Calculations on one Rh atom on free-standing pristine monolayer h-BN, at 6% biaxial tension with HSE06+rVV10 on r²SCAN+rVV10 geometries (remark: the same calculation in r2SCAN+rVV10 missed its lab check) yield a depth of the deepest binding site below the free-atom energy (positive if bound) of 1.39 eV and a transition-state energy relative to the isolated atom, for passage through the sheet of 2.06 eV.
With HSE06-D3(BJ) on r²SCAN+rVV10 geometries, we obtain for one B atom on free-standing monolayer h-BN with a divacancy (remark: barely checked against measurements) an E(host) + E(free atom) − E(host + atom) at the lowest-energy site of 10.53 eV and an energy relative to an adatom on the pristine sheet (at its deepest site) of -9.93 eV.